First-principles data

Calculations on TiTaC₂ [P4/mmm, No. 123] with AM05 yield a mean density of states in a window of roughly ±0.2 eV centred on EF of 0.301 states/eV per atom and a ⟨vF⟩ of 6.736 10⁵ m/s.
With DFT (PBE), we obtain for ordered ZrSe₀.₅Te₁.₅ [P3m1, No. 156] (+4.5% [112̄0]/[0001] shear strain) a mean density of states in a window of roughly ±0.2 eV centred on EF of 0.297 states/eV per atom.
Calculations on InAl₂As₃ [P3m1, No. 156] with r2SCAN+rVV10 (remark: doubtful) yield a mean density of states in a window of roughly ±0.2 eV centred on EF of 0.346 states/eV per atom.
Calculations on GePb₃C₃Sn [Pmm2, No. 25] with DFT (PBEsol) yield a mean density of states in a window of roughly ±0.2 eV centred on EF of 0.186 states/eV per atom.
Calculations on ZrTaNbN₃ [Imm2, No. 44] (uniaxially strained by -0.5% along [100]) with rev-vdW-DF2 yield a mean density of states in a window of roughly ±0.2 eV centred on EF of 0.372 states/eV per atom.
Calculations on Pb₄C₃Ge [P4̄m2, No. 115] with rSCAN yield a mean density of states in a window of roughly ±0.2 eV centred on EF of 0.187 states/eV per atom.
With DFT (PBEsol), we obtain for CsCl-type AlNi a mean density of states in a window of roughly ±0.2 eV centred on EF of 0.414 states/eV per atom and a ⟨vF⟩ of 7.349 10⁵ m/s.
With optB88-vdW, we obtain for Nb₂Mo [P3̄m1, No. 164] a mean density of states in a window of roughly ±0.2 eV centred on EF of 0.794 states/eV per atom.
Calculations on BaSn2PAs [P4mm] (at 6 GPa) with DFT (PBEsol) (remark: doubtful) yield a mean density of states in a window of roughly ±0.2 eV centred on EF of 0.392 states/eV per atom.
Calculations on CsAgF3 perovskite [I4/mcm] (+3% biaxial strain in the (001) plane) with DFT (PBEsol) yield a mean density of states in a window of roughly ±0.2 eV centred on EF of 0.207 states/eV per atom.
With DFT (PBE), we obtain for LaPrV₂O₆ [P4/mmm, No. 123] a mean density of states in a window of roughly ±0.2 eV centred on EF of 1.235 states/eV per atom, a spin polarization P close to the Fermi level of 74.78 % and a largest local spin magnetic moment μ_spin of 2.250 Bohr magnetons.
With vdW-DF-cx, we obtain for PdAuSn₈ [C222, No. 21] (+1.6% biaxial strain parallel to (010)) a mean density of states in a window of roughly ±0.2 eV centred on EF of 0.382 states/eV per atom.